DD-r²SCAN gives Mg on Hf's site next to Y on Hf's site in HfO2 (Pca21) (in its lowest form at each charge) (remark: not checked against measurements) an acceptor ionization energy (0/-) of 1.38 eV, a dε(0/-1)/dP, referenced to the VBM of -1 meV/GPa and a pressure coefficient of the (0/-1) transition level relative to the conduction band, as depth below the CBM of 13 meV/GPa.
r²SCAN+rVV10 gives OH adsorbed on Si(111), with one OH on each top Si atom (not dissociated, surface concentration 0.87E14 cm-2) (remark: an idealized termination; a bond of the surface opens) a surface deformation energy of 2.73 eV, a deformation energy of the adsorbate of 0.00 eV, an adsorbate-surface interaction energy relative to the deformed fragments of -5.45 eV, a dispersion component of the adsorption energy from the nonlocal correlation functional of -0.12 eV, a ΔZPE of adsorption of 0.16 eV and a largest harmonic wavenumber of the adsorbed species of 3446 1/cm.